Simulation summary

crystal, symmetry, functional, elastic Debye temperature [K]
LaNi2SbN, Cmcm, r²SCAN, 343.4